Compound, Symmetry, System, Theory, Remark, Result
SrHgAs, "P6̄m2, #187", -, DFT (r2SCAN), -, average DOS within approximately ±0.2 eV of the Fermi level 0.663 states/eV per atom; ⟨vF⟩ 4.786 10⁵ m/s
TaNiCu2, Pmmn, -, OFR2, -, average DOS within approximately ±0.2 eV of the Fermi level 0.545 states/eV per atom
Pd2Al3, P63/mmc, -, DFT (PBEsol), -, average DOS within approximately ±0.2 eV of the Fermi level 0.409 states/eV per atom
ReCl₆, "P3̄1m, #162", (0001) in-plane biaxial strain of +2%, rev-vdW-DF2, -, "average DOS within approximately ±0.2 eV of the Fermi level 0.651 states/eV per atom; spin polarisation in the vicinity of the Fermi level 65.19 %; max. atomic spin moment ms 0.770 μB; strain energy Es 1.347 meV/atom; average in-plane normal stress (+ tensile, − compressive) 0.705 GPa"
Ti₃Co₅Al₂, "P4/mmm, #123", -, DFT (PBEsol), -, "average DOS within approximately ±0.2 eV of the Fermi level 0.743 states/eV per atom; spin polarisation in the vicinity of the Fermi level 13.15 %; max. atomic spin moment ms 0.874 μB; magnetocrystalline anisotropy energy E_MCA (positive favors an easy axis) -0.002 meV/atom; MCA energy density (+ easy axis, − easy plane) -0.025 MJ/m³; orbital contribution to the magnetic moment of the most magnetic element 0.015 μB"
SrNiCoSn2, P4/nmm, +1% biaxial strain in the (001) plane, TM, -, average DOS within approximately ±0.2 eV of the Fermi level 0.859 states/eV per atom
TiRhAgAl, "I4̄m2, #119", -, DFT-LDA, -, average DOS within approximately ±0.2 eV of the Fermi level 0.822 states/eV per atom; ⟨vF⟩ 2.542 10⁵ m/s
Hf2Ti2PdCu, Cmmm, "-3.6% biaxial strain in the (001) plane, other dimensions held", DFT (PBEsol), -, "average DOS within approximately ±0.2 eV of the Fermi level 0.607 states/eV per atom; strain energy Es 46.72 meV/atom; average in-plane normal stress (+ tensile, − compressive) -13.08 GPa"
Ru₅Ga₃, "Cmmm, #65", -, DFT (r2SCAN), -, average DOS within approximately ±0.2 eV of the Fermi level 0.536 states/eV per atom; spin polarisation in the vicinity of the Fermi level -11.23 %; max. atomic spin moment ms 1.584 μB
MnAlO₃, "R3̄, #148", -, DFT (PBEsol), not the ground state, average DOS within approximately ±0.2 eV of the Fermi level 0.585 states/eV per atom; spin polarisation in the vicinity of the Fermi level 99.89 %; max. atomic spin moment ms 3.608 μB
Ba₂PtPdSn₄, "Amm2, #38", -, DFT (PBEsol), -, average DOS within approximately ±0.2 eV of the Fermi level 0.363 states/eV per atom
ZnZr₄In₅, "P4/mmm, #123", in the MgZr₄In₅ lattice, hybrid DFT (HSE06), -, average DOS within approximately ±0.2 eV of the Fermi level 0.453 states/eV per atom
Mn₄VPtC₂, "Immm, #71", -, hybrid DFT (HSE06), -, average DOS within approximately ±0.2 eV of the Fermi level 0.448 states/eV per atom
Sc₂Cr₂CSi₂, "C2/m, #12", -, DFT (r2SCAN), -, average DOS within approximately ±0.2 eV of the Fermi level 0.343 states/eV per atom
GeSe₃, "P2₁/m, #11", -, rev-vdW-DF2, -, average DOS within approximately ±0.2 eV of the Fermi level 0.053 states/eV per atom
PdNi₃GeSi₃, "R3, #146", +1% strain applied along the [112̄0] axis, DFT (r2SCAN), -, "average DOS within approximately ±0.2 eV of the Fermi level 0.334 states/eV per atom; strain energy Es 0.394 meV/atom; uniaxial stress (+ tensile, − compressive) 0.953 GPa"